{"compound": "Sr2ZnGe2", "space_group": "C2/m", "method": "r2SCAN", "EFG V_zz (Zn) [×10²¹ V/m²]": -2.17, "η of the EFG at Zn": 0.23, "unsigned quadrupole coupling constant (QCC) of Zn [MHz]": 6.39, "maximum zinc nuclear quadrupole resonance (NQR) frequency [MHz]": 1.90}